First-principles data

1. (100) RhNiP surface (space group P4/nmm), 5.2 Å thin film: PBEsol electron affinity 5.00 eV
2. Ag$_3$AsS$_4$ (space group Pmn2$_1$), point defect Se$_\text{S}$ (site 1 of 3), 1/16 substitution: PBEsol substitution energy 0.18 eV